First-principles data

r2SCAN meta-GGA gives Hf4SnN3 [P63/mmc] a formation enthalpy of -1.48 eV/atom. r²SCAN+U predicts that Ba24 O40 Rh1 V7 [I-4m2] has a formation enthalpy of -2.85 eV/atom. r²SCAN+U predicts that As2 Co2 O5 [Pccn] has a formation enthalpy of -1.18 eV/atom. r2SCAN meta-GGA gives Co2 Fe8 Ga1 [C2/m] a formation enthalpy of -0.11 eV/atom. r²SCAN+rVV10 gives spinel cadmium indium selenide [Fd-3m] a formation enthalpy of -0.71 eV/atom. r2SCAN meta-GGA gives Bi1 Li1 Pu1 [P63/mmc] a formation enthalpy of -0.70 eV/atom. r2SCAN meta-GGA gives ZrCo3Ga2 [P-3m1] a formation enthalpy of -0.32 eV/atom. r²SCANh gives Ge7 S48 Si16 Sn1 [C2] a formation enthalpy of -0.59 eV/atom.